Calculated properties

PBE0-D3(BJ)//ωB97X-D3(BJ) predicts that the gas-phase protolysis Rh(hfac)(CO)2 + HCOOH → Rh(HCOO)(CO)2 + Hhfac (Hhfac: hexafluoroacetylacetone (enol), hfac: hexafluoroacetylacetonate) (remark: the same calculation in ωB97M-V missed its lab check on transition metals' reaction enthalpies) has a ΔH of reaction at 298 K of 52.0 kJ/mol.

ωB97M-V//ωB97X-D3(BJ) gives the gas-phase ligand exchange TiCpCl3 + Zn(C2H5)2 → Ti(C2H5)CpCl2 + Zn(C2H5)Cl (remark: not checked against measurements) a ΔH of reaction at 298 K of -17.7 kJ/mol, a molar Gibbs energy change on reaction at 100 °C and a pressure of 1 bar of -10.2 kJ/mol, a molar Gibbs energy change on reaction at 200 °C and a pressure of 1 bar of -8.6 kJ/mol, a molar Gibbs energy change on reaction at 300 °C and a pressure of 1 bar of -7.0 kJ/mol and a molar Gibbs energy change on reaction at 400 °C and a pressure of 1 bar of -5.5 kJ/mol.

CCSD(T)//ωB97X-D3(BJ) gives the insertion reaction SiH(CH$_{3}$)$_{3}$ + SiF$_{2}$ → CH$_{3}$Si(CH$_{3}$)$_{2}$SiHF$_{2}$ in the gas phase a ΔH of reaction at 298 K of -120.0 kJ/mol.

PBE0-D3(BJ)//ωB97X-D3(BJ) gives the protonolysis reaction WBr5(g) + HI(g) → WBr4I(g) + HBr(g) (remark: the same calculation in ωB97M-V missed its lab check on transition metals' reaction enthalpies; strong spin-orbit coupling is left out) a ΔH of reaction at 298 K of -1.5 kJ/mol.

ωB97M-V//ωB97X-D3(BJ) predicts that the insertion reaction IrH(PF$_{3}$)$_{4}$ + SiH$_{2}$ → Ir(SiH$_{3}$)(PF$_{3}$)$_{4}$ in the gas phase (remark: this method missed its lab check on transition metals' reaction enthalpies) has a ΔH of reaction at 298 K of -260.4 kJ/mol, a molar Gibbs energy change on reaction at 100 °C and a pressure of 1 bar of -191.6 kJ/mol, a molar Gibbs energy change on reaction at 200 °C and a pressure of 1 bar of -173.2 kJ/mol, a molar Gibbs energy change on reaction at 300 °C and a pressure of 1 bar of -154.8 kJ/mol and a molar Gibbs energy change on reaction at 400 °C and a pressure of 1 bar of -136.6 kJ/mol.

ωB97M-V//ωB97X-D3(BJ) gives the gas-phase protolysis MoCp2Cl2 + HI → MoCp2ClI + HCl (remark: this method missed its lab check on transition metals' reaction enthalpies) a ΔH of reaction at 298 K of -22.3 kJ/mol, a molar Gibbs energy change on reaction at 100 °C and a pressure of 1 bar of -20.4 kJ/mol, a molar Gibbs energy change on reaction at 200 °C and a pressure of 1 bar of -19.8 kJ/mol, a molar Gibbs energy change on reaction at 300 °C and a pressure of 1 bar of -19.1 kJ/mol and a molar Gibbs energy change on reaction at 400 °C and a pressure of 1 bar of -18.4 kJ/mol.

ωB97M-V//ωB97X-D3(BJ) gives the protolytic elimination of HI from Hf(NH$_{2}$)I$_{3}$ + NH$_{3}$ to form Hf(NH$_{2}$)$_{2}$I$_{2}$ in the gas phase (remark: this method missed its lab check on transition metals' reaction enthalpies) a ΔH of reaction at 298 K of 60.6 kJ/mol, a molar Gibbs energy change on reaction at 100 °C and a pressure of 1 bar of 63.1 kJ/mol, a molar Gibbs energy change on reaction at 200 °C and a pressure of 1 bar of 63.0 kJ/mol, a molar Gibbs energy change on reaction at 300 °C and a pressure of 1 bar of 62.6 kJ/mol and a molar Gibbs energy change on reaction at 400 °C and a pressure of 1 bar of 61.9 kJ/mol.

r2SCAN-D4//ωB97X-D3(BJ) gives the gas-phase abstraction Al(N(CH$_{3}$)$_{2}$)3 + Cl → Al(CH$_{3}$NCH$_{2}$)(N(CH$_{3}$)$_{2}$)2 + HCl a ΔH of reaction at 298 K of -67.5 kJ/mol.

ωB97M-V//ωB97X-D3(BJ) gives the metathesis reaction InH$_{2}$F + SiH$_{4}$ → InH$_{3}$ + SiH$_{3}$F in the gas phase (remark: not checked against measurements) a ΔH of reaction at 298 K of -48.0 kJ/mol, a molar Gibbs energy change on reaction at 100 °C and a pressure of 1 bar of -47.2 kJ/mol, a molar Gibbs energy change on reaction at 200 °C and a pressure of 1 bar of -47.0 kJ/mol, a molar Gibbs energy change on reaction at 300 °C and a pressure of 1 bar of -46.7 kJ/mol and a molar Gibbs energy change on reaction at 400 °C and a pressure of 1 bar of -46.4 kJ/mol.

PW6B95-D3(BJ)//ωB97X-D3(BJ) predicts that the metathesis reaction AlH$_{2}$Cl + SiH$_{4}$ → AlH$_{3}$ + SiH$_{3}$Cl in the gas phase (remark: not checked against measurements) has a ΔH of reaction at 298 K of 77.3 kJ/mol.

ωB97M-V//ωB97X-D3(BJ) gives the gas-phase ligand exchange Cu(acac)2 + SiCl4 → Cu(acac)Cl + SiCl3OC(CH3)(CHC(CH3)(O)) (acac: acetylacetonate) (remark: not checked against measurements) a ΔH of reaction at 298 K of 36.5 kJ/mol, a molar Gibbs energy change on reaction at 100 °C and a pressure of 1 bar of 25.7 kJ/mol, a molar Gibbs energy change on reaction at 200 °C and a pressure of 1 bar of 23.2 kJ/mol, a molar Gibbs energy change on reaction at 300 °C and a pressure of 1 bar of 20.8 kJ/mol and a molar Gibbs energy change on reaction at 400 °C and a pressure of 1 bar of 18.4 kJ/mol.

CCSD(T)//ωB97X-D3(BJ) predicts that the metathesis reaction RhH$_{2}$F$_{4}$ + SiH$_{4}$ → RhH$_{3}$F$_{3}$ + SiH$_{3}$F in the gas phase (remark: not checked against measurements; a species has a lower, rearranged form; a species is a high-lying quartet, not what would really form) has a ΔH of reaction at 298 K of -273.3 kJ/mol.

PBE0-D3(BJ)//ωB97X-D3(BJ) predicts that the gas-phase ligand exchange MoO$_{2}$Cl$_{2}$ + CH$_{3}$C(O)OH → MoO$_{2}$(CH$_{3}$C(O)O)Cl + HCl (remark: the same calculation in ωB97M-V missed its lab check on transition metals' reaction enthalpies) has a ΔH of reaction at 298 K of 13.2 kJ/mol.

CCSD(T)//ωB97X-D3(BJ) gives the gas-phase addition MoOCl3 + Si2H6 → Mo(SiH3O)(SiH3)Cl3 (remark: not checked against measurements) a ΔH of reaction at 298 K of -47.1 kJ/mol.

PW6B95-D3(BJ)//ωB97X-D3(BJ) predicts that the protolytic elimination of CH$_{4}$ from AlH(CH$_{3}$)I + HI to form AlHI$_{2}$ in the gas phase has a ΔH of reaction at 298 K of -145.3 kJ/mol.

CCSD(T)//ωB97X-D3(BJ) gives the gas-phase silylation SiH3N(CH3)2 + Si2Cl6 → SiH3SiCl3 + SiCl3N(CH3)2 (remark: not checked against measurements) a ΔH of reaction at 298 K of -37.9 kJ/mol.

PBE0-D3(BJ)//ωB97X-D3(BJ) gives the gas-phase oxygen transfer Rh(MeCp) + N2O → RhO(MeCp) + N2 (remark: the same calculation in ωB97M-V missed its lab check on transition metals' reaction enthalpies) a ΔH of reaction at 298 K of -237.1 kJ/mol.

PW6B95-D3(BJ)//ωB97X-D3(BJ) gives the gas-phase ligand exchange SiH3N(CH3)2 + In(CH3)3 → SiH2(CH3)(N(CH3)2) + InH(CH3)2 (remark: not checked against measurements) a ΔH of reaction at 298 K of -26.3 kJ/mol.

ωB97M-V//ωB97X-D3(BJ) gives the metathesis reaction WH$_{3}$Cl$_{3}$ + SiH$_{4}$ → WH$_{4}$Cl$_{2}$ + SiH$_{3}$Cl in the gas phase (remark: not checked against measurements) a ΔH of reaction at 298 K of 16.4 kJ/mol, a molar Gibbs energy change on reaction at 100 °C and a pressure of 1 bar of 6.6 kJ/mol, a molar Gibbs energy change on reaction at 200 °C and a pressure of 1 bar of 3.9 kJ/mol, a molar Gibbs energy change on reaction at 300 °C and a pressure of 1 bar of 1.1 kJ/mol and a molar Gibbs energy change on reaction at 400 °C and a pressure of 1 bar of -1.7 kJ/mol.

PW6B95-D3(BJ)//ωB97X-D3(BJ) gives the metathesis reaction WH(CH$_{3}$)$_{5}$ + AlH$_{3}$ → WH$_{2}$(CH$_{3}$)$_{4}$ + AlH$_{2}$(CH$_{3}$) in the gas phase (remark: not checked against measurements) a ΔH of reaction at 298 K of -51.7 kJ/mol.

r2SCAN-D4//ωB97X-D3(BJ) predicts that the gas-phase abstraction reaction of RhH(CO)$_{4}$ with NH$_{2}$ to give Rh(CO)$_{4}$ and NH$_{3}$ (remark: the same calculation in ωB97M-V missed its lab check on transition metals' reaction enthalpies) has a ΔH of reaction at 298 K of -151.5 kJ/mol.

r2SCAN-D4//ωB97X-D3(BJ) gives the gas-phase protolysis ScBr3 + (CH3)3CNH2 → Sc((CH3)3CNH)Br2 + HBr (remark: the same calculation in ωB97M-V missed its lab check on transition metals' reaction enthalpies) a ΔH of reaction at 298 K of 82.9 kJ/mol.

ωB97M-V//ωB97X-D3(BJ) predicts that the insertion reaction SiBr$_{4}$ + SiF$_{2}$ → SiBr$_{3}$SiBrF$_{2}$ in the gas phase has a ΔH of reaction at 298 K of -123.3 kJ/mol, a molar Gibbs energy change on reaction at 100 °C and a pressure of 1 bar of -65.2 kJ/mol, a molar Gibbs energy change on reaction at 200 °C and a pressure of 1 bar of -48.6 kJ/mol, a molar Gibbs energy change on reaction at 300 °C and a pressure of 1 bar of -32.1 kJ/mol and a molar Gibbs energy change on reaction at 400 °C and a pressure of 1 bar of -15.7 kJ/mol.

r2SCAN-D4//ωB97X-D3(BJ) predicts that the protolytic elimination of HCl from GeCl$_{4}$ + PH$_{3}$ to form GeCl$_{3}$PH$_{2}$ in the gas phase has a ΔH of reaction at 298 K of 25.7 kJ/mol.